When interstitial-type H defect near the boundary of non-crystalline La2O3 on non-crystalline SiO2 (distance to interface 2 = 3.5 Å, in a-SiO2, CN(O) = 1 at q = +1, CN(Si) = 1 at q = -1) is calculated with DFT (r2SCAN) (remark: one site in one model; a metastable level in HSE06; not converged with the cell's size; its depth differs with its charge; the same calculation in HSE06 missed its lab check), the (0/-1) charge transition level above the VBM of amorphous La2O3 is 0.33 eV.
We ran hybrid DFT (HSE06) on O vacancy in the vicinity of the a-HfO2/a-La2O3 interface (3-coordinated site (all Hf) in amorphous HfO2, 5.4 Å away from interface 1) (remark: one site in one model; a metastable level; the glass itself may hold the carrier; the carrier is trapped on other atoms nearby; this method missed its lab check) and found that its (0/-1) charge transition level above the VBM of amorphous La2O3 is 4.47 eV, its Ec − E(0/-1), amorphous La2O3 is 0.26 eV, its (0/-1) charge transition level above the VBM of amorphous HfO2 is 5.14 eV and its Ec − E(0/-1), amorphous HfO2 is 0.41 eV.